First-principles data

According to PBEsol with spin–orbit coupling, SrAuSi3 [I4mm] has a plasma frequency ωp of 4.9 eV, a r.m.s. band velocity at the Fermi level of 0.83 ×10⁶ m/s, an electronic density of states N(EF) for both spin directions of 0.26 per eV per atom, an electron–phonon coupling constant λ of 0.43, a transport electron-phonon coupling constant of 0.46 and a phonon energy ħω where cumulative λtr(ω) reaches λtr/2 of 18 meV. According to r2SCAN, γ-Nb4N3 has a plasma energy ħω_p along a of 6.0 eV and a plasma energy along the c axis of 4.4 eV. According to r2SCAN, LaAuIn [P-62m] has a plasma frequency ωp of 2.8 eV, a r.m.s. band velocity at the Fermi level of 0.42 ×10⁶ m/s, an electronic density of states N(EF) for both spin directions of 0.43 per eV per atom, an electron–phonon coupling constant λ of 0.27, a transport electron-phonon coupling constant of 0.31 and a phonon energy ħω where cumulative λtr(ω) reaches λtr/2 of 8.9 meV. According to r2SCAN, Ti4C3N [R-3m] has a plasma energy ħω_p along a of 4.8 eV and a plasma energy along the c axis of 3.5 eV.